DFT results

Calculations on Rh diffusion via vacancies in MoC in P-6m2 (on C's site, paired with a vacancy of C) with r²SCAN yield a rhodium Bader net charge in the minimum-energy state of -0.52 e, a magnetic moment of Rh in the lowest-energy state of 0 μB, a relaxation volume in the lowest-energy state of 10.9 Å³, a d_min(Rh-Mo) in the lowest-energy configuration of 2.36 Å and a d_min(Rh-C) in the lowest-energy configuration of 2.37 Å.
With r²SCAN, we obtain for an isolated Rh atom dissolved interstitially in a-C:H (H atomic fraction 36%) (charge 0, mean over cells' lowest sites) (remark: the glass is a bond-switching model) a QB(Rh) of 0.32 e and a total spin magnetic moment of 1 μB.
With r²SCAN, we obtain for Rh on Zr's site in ZrB2 in P6/mmm a net Bader charge of rhodium of -0.14 e, an atomic magnetic moment of rhodium of 0 μB, a defect relaxation volume of -1.2 Å³ and a nearest Rh–B separation of 2.26 Å.
Calculations on Rh_Au in AuAl2 in Fm-3m with r²SCAN yield a net Bader charge of rhodium of -4.42 e, an atomic magnetic moment of rhodium of 0 μB, a defect relaxation volume of -3.4 Å³ and a nearest Rh–Al separation of 2.51 Å.